Computed values

- Pb2ZrTiO6 (R3m), Ce on Pb's site, on the 3a site with 9 O neighbours at a mean 2.77 Å: HSE (remark: not checked against measurements) ZPL energy for electron capture by the +2 charge state 2.83 eV, relaxation energy E<sub>rel</sub> (electron capture, initial charge +2) 1.29 eV, mean energy of the phonons coupled to electron capture by a center of charge +2 59 meV, classical nonradiative multiphonon (NMP) barrier for electron capture in charge state +2 0.46 eV, E<sub>em</sub> (radiative e⁻ capture, initial charge +2) 1.54 eV, emission FWHM at 300 K for electron capture in charge state +2 0.72 eV